{"formula": "orthorhombic FeNiB₂", "sg": "Pmn2₁", "xc": "PBE", "mean atomic volume [A^3/atom]": 8}
{"formula": "WSSe", "case": "2D slab", "xc": "PBEsol", "remark": "doubtful", "electron affinity χ [eV]": 4.0}